Calculated properties

| Formula | Symmetry | System | Theory | Total magnetic moment per atom [μ_B/atom] |
|---|---|---|---|---|
| MnFePtNi | P4mm, tetragonal | - | DFT (PBE) | 1.9 |
| Ti3CuAl2 | P2/m, monoclinic | (001) facet, 20.4 Å thick film | DFT (PBE) | 0.1 |